First-principles data

compound & space group & case & theory & result \\
\hline
tetragonal rutile vanadium dioxide & - & - & SevenNet-0 (machine-learned potential) & C$_{11}$ 156.0 GPa; C$_{12}$ 90.90 GPa; C$_{13}$ 175.9 GPa; C$_{33}$ 303.0 GPa; C$_{44}$ -1.99 GPa \\
Ga$_2$B$_3$N$_4$As & No. 160 & +2.4% biaxial strain in the (0001) plane & GGA-PBE & electronic density of states near the Fermi level (within about 0.2 eV) 0.122 states/eV per atom \\
Hg$_6$S$_2$Se$_3$Te & No. 156 & - & PET-OMAD-S+D3(BJ) (machine-learned potential) & ΔH$_f$ -0.13 eV atom⁻¹ \\
HfMo$_2$N$_3$ & No. 164 & - & GGA-PBEsol & V/N 10.4 Å³/atom \\